Calculations on a Rh-on-Si substitution (Rh_Si) in 4H-carborundum (4H polytype, charge -1, spin 1, on the hexagonal site of Si, about Cs symmetry, nucleus: Si with 4 C at 1.84 to 1.90 Å, 3.1 Å from the atom with the most spin, mean of 2 alike) with HSE06 (remark: the ground state is unsure; the isotropic part lacks core polarization) yield an isotropic ²⁹Si hyperfine coupling a of -11.1 MHz and an axial ²⁹Si hyperfine coupling b (A∥ = a + 2b) of -0.59 MHz.